Tl on the In site in rhombohedral Sr3InCrO6 (strontium indium chromium oxide) (R-3c) (1/4 substitution) was studied in DFT (r2SCAN) (remark: not the ground state), where its lattice constant a equals 9.688 Å, its lattice constant c equals 11.24 Å, its mean distance from the doped site to its 6 nearest neighbours equals 2.295 Å and its change in volume per atom equals 0.655 %.

Within DFT (r2SCAN), P on the N site (site 4 of 6) in trigonal ScGa2Al3N6 (scandium gallium aluminum nitride) (P3m1) (1/18 substitution) is found to have a lattice constant a of 3.234 Å, a lattice constant c of 15.65 Å, a mean distance from the doped site to its 4 nearest neighbours of 2.246 Å and a change in volume per atom of 3.915 %.